Calculated properties

IrO2, 2D form, strained +2% along both in-plane axes
functional: vdW-DF
remark: without LO-TO splitting
highest optical phonon frequency at Γ: 477 cm-1